[r2SCAN] Mg4Rh3Ag in R-3m: bulk modulus = 113 GPa
[r2SCAN] TlInS2 in R-3m: bulk modulus = 54 GPa
[r2SCAN+rVV10] Pd2AgBi in Fm-3m: volume = 17.9 Å³ per atom
[HSE06] Na6BaI8 in Fm-3m: calculated band gap = 4.64 eV
[r2SCAN] Rh2FeGa in I4/mmm: largest atomic moment = 3.41 μB, magnetisation = 0.98 T, size of the spin polarisation at Fermi level = 49 %, lead of parallel spins over the best other order = 129 meV per magnetic atom
[r2SCAN] LuNi4As2 in P42/mnm, (110) surface, no spin: surface energy = 1.55 J/m²
[r2SCAN+rVV10] cubic SrCl2: density = 3.14 g/cm³, energy above competing phases = 9 meV/atom, cohesive energy = 4.45 eV/atom [lab value: density = 3.05 g/cm³ (cubic), cohesive energy = 295.9 kcal/mol, or 4.277 eV per atom]
[r2SCAN] Mn3AuN in Pm-3m, (210) surface plane: surface energy = 1.74 J/m²